Computed values

clean TiN (100) facet, CF3C2H4SH adsorbed, A = 1.16 nm² per cell; r2SCAN+rVV10; change in surface dipole moment per simulation cell upon adsorption (positive when its positive end faces outward) 0.25 e Å; ΔΦ_ads -0.41 eV; adsorption-energy ZPE correction 0.02 eV; molar entropy of adsorption (harmonic) at 250 °C and 1 bar -185 J/(mol K)
methylated a-SiO2 (SiOCH model) with 2.8 Si-CH3 and 1.4 OH per nm², iodoethane adsorbed, A = 1.45 nm² per cell; r2SCAN+rVV10 (remark: one patch of a glass that a learned potential made; the slab may have a lower form); change in surface dipole moment per simulation cell upon adsorption (positive when its positive end faces outward) -0.20 e Å; adsorption-energy ZPE correction 0.03 eV; molar entropy of adsorption (harmonic) at 250 °C and 1 bar -162 J/(mol K)